Simulation summary

| crystal | system | functional | remark | result |
|---|---|---|---|---|
| pristine W(110) | surface W atom (bonded to 10 W, and to Si and I of the adsorbate; 0.1 Å above the adsorbate-free surface's top heavy atom; one of 2 alike) beside intact adsorbed SiH2I2, adsorbed at a surface density of 0.88 × 10¹⁴ per cm² | RPBE ΔSCF on r2SCAN+rVV10 geometries | its lab check passed, but had no case like this; at best metastable, as a reacted form is lower | core-level W 4f7/2 binding energy (from the Fermi level, calibrated to one measured line) 31.25 eV; core-level W 4f7/2 binding-energy shift (relative to the substrate's own line) -0.14 eV |
| clean (100)-oriented TiN surface | W atom (in Cl4W; bonded to 4 Cl, and to N of the surface) of the adsorbed product of the step WCl5 → WCl4* + Cl*, adsorbed at a surface density of 0.86 × 10¹⁴ per cm² | PBEsol ΔSCF on r2SCAN+rVV10 geometries | its lab check passed, but had no case like this; may be in another magnetic state; its calibration, in a metal, may not carry over; the product may have lower forms; less sure for a transition metal in a compound | core-level W 4f7/2 binding energy (from the Fermi level, calibrated to one measured line) 31.91 eV |
| CoSi2(111) (bare, Si-Co-Si termination) | W atom (in Cl2OW; bonded to O and 2 Cl, and to 3 Si and 3 Co of the surface) of reacted WOCl4 (split into Cl2OW (on Co and Si), Cl (on Si) and Cl (on Co and Si)), adsorbed at a surface density of 0.91 × 10¹⁴ per cm² | r2SCAN ΔSCF on r2SCAN+rVV10 geometries | its lab check passed, but had no case like this; its calibration, in a metal, may not carry over; other products may be lower; less sure for a transition metal in a compound | core-level W 4f7/2 binding energy (from the Fermi level, calibrated to one measured line) 31.94 eV |
| W(110)/amorphous Al2O3/W(110) with an excess of 6.2 O atoms nm⁻² | W atom (bonded to 2 O at 2.02 to 2.10 Å and 7 W at 2.67 to 3.20 Å; bonded to the added O; in the electrode's outer plane) at interstitial O (1.3 Å outside the electrode's outer plane) in a stack | LAK ΔSCF on r2SCAN geometries | atoms' shifts narrowly missed their lab check; one small model of the interface; the stack has a lower, rebuilt form | core-level W 4f7/2 binding energy (from the Fermi level, calibrated to one measured line) 31.57 eV; core-level W 4f binding-energy shift (relative to the mean line inside the electrode without the defect) 0.38 eV |
| bare Pt(111) | W atom (in Cl4W; bonded to 4 Cl, and to 3 Pt of the surface) of the adsorbed product of the step WCl5 → WCl4* + Cl*, coverage 0.94 per nm² | r2SCAN ΔSCF on r2SCAN+rVV10 geometries | its lab check passed, but had no case like this; the program warned about the relaxation's electronic state; its calibration, in a metal, may not carry over; the product may have lower forms; less sure for a transition metal in a compound | core-level W 4f7/2 binding energy (from the Fermi level, calibrated to one measured line) 33.05 eV |
| (OH + H)/AlN(10-10) (one Al-OH bond per top Al, one N-H bond per top N) | W atom (in F5W; bonded to 5 F, and to O of the surface) of the adsorbed product of the step O-H* + WF6 → O-WF5* + HF, adsorbed at a surface density of 1.08 × 10¹⁴ per cm² | PBEsol ΔSCF on r2SCAN+rVV10 geometries | its lab check passed, but had no case like this; the surface is metastable, as it has a lower form; its calibration, in a metal, may not carry over; the product may have lower forms; less sure, as electrons probably drifted into a level that the hole pulls down; functionals disagree widely; less sure for a transition metal in a compound | core-level W 4f7/2 binding energy (from the vacuum level of the adsorbate-free surface, calibrated to one measured line) 41.81 eV |